First-principles data

Within LDA, CaTi2Ga4 (I4/mmm) (remark: doubtful: it includes the strain energy of another functional's geometry) is found to have a formation energy of -0.5 eV/atom.
Within MS-PBEl, a 2D sheet of WReS3Se (Cm) (1 layer) (remark: doubtful: it includes the strain energy of another functional's geometry) is found to have a formation energy of -0.4 eV/atom.
IrCo4Al5 (P4/mmm) was studied in HSE06 (remark: doubtful: it includes the strain energy of another functional's geometry), where its formation energy equals -0.6 eV/atom.
Within AM05, CdHgZn6TeSe7 (Cm) (remark: doubtful: it includes the strain energy of another functional's geometry) is found to have a formation energy of -0.5 eV/atom.
V2Al3 (C2/m) was studied in LDA (remark: doubtful: it includes the strain energy of another functional's geometry), where its formation energy equals -0.2 eV/atom.
Nb3Mo4 (R-3) was studied in MACE-MPA-0 (machine-learned potential), where its formation energy equals -0.1 eV/atom.
Within LDA, GaAl3N2P2 (Cm) (remark: doubtful: it includes the strain energy of another functional's geometry) is found to have a formation energy of -0.8 eV/atom.
Within r²SCAN, HfZrS3 (C2/m) is found to have a formation energy of -1.8 eV/atom.
Within PBEsol, Fe2Pd6Ag (C2/m) is found to have a formation energy of -0.1 eV/atom.
Ti3Rh2NiGaAl2 (Amm2) was studied in PBEsol, where its formation energy equals -0.7 eV/atom.
Within BEEF-vdW, VFeMo6B8 (Cm) (remark: doubtful: it includes the strain energy of another functional's geometry) is found to have a formation energy of -0.5 eV/atom.
HfMoSb4 (Cm) was studied in PBEsol, where its formation energy equals -0.3 eV/atom.
Ca3Sn (P6_3/mmc) was studied in r²SCAN+D3(BJ), where its formation energy equals -0.6 eV/atom.
VPd2Au (R3m) was studied in HSE06 (remark: doubtful: it includes the strain energy of another functional's geometry), where its formation energy equals -0.2 eV/atom.
Within r²SCAN+SOC, W3MoC4 (P-6m2) (remark: doubtful: it includes the strain energy of another functional's geometry) is found to have a formation energy of -0.2 eV/atom.
Within BLYP, RuSn2 (I4/mcm) is found to have a formation energy of 0.1 eV/atom.
Within vdW-DF2, Ti6WAl5 (Cmmm) (remark: doubtful: it includes the strain energy of another functional's geometry) is found to have a formation energy of -0.3 eV/atom.
Within r²SCAN, InAl3N4 (R3m) is found to have a formation energy of -1.1 eV/atom.
MoSnS4 (Pmmn) was studied in r²SCAN-L (remark: doubtful: it includes the strain energy of another functional's geometry), where its formation energy equals -0.4 eV/atom.
Mg3Y2Au2 (Cmmm) was studied in PET-OMat-S (machine-learned potential), where its formation energy equals -0.5 eV/atom.
Within HSE06, K2LiRhF6 (Fm-3m) is found to have a formation energy of -2.6 eV/atom.
Within BEEF-vdW, Nb3Rh (Fm-3m) (remark: doubtful: it includes the strain energy of another functional's geometry) is found to have a formation energy of -0.2 eV/atom.
ScZr2Bi (Cmcm) was studied in PET-OMat-S (machine-learned potential), where its formation energy equals -0.4 eV/atom.
Within rVV10, SnGeSSe3 (P2_1/m) (remark: doubtful: it relaxed to a cell whose proportions differ from the given one's by over 8%) is found to have a formation energy of -0.2 eV/atom.